r²SCAN predicts that AgCuAl4 in R-3m (on the lattice of RuCuAl4) has a ρλ product along [001] of 10.86 10⁻¹⁶ Ω m².

HSE gives ScInAl2N4 in R3m (+0.5% biaxial strain in the (0001) plane) a calculated energy band gap of 2.8 eV.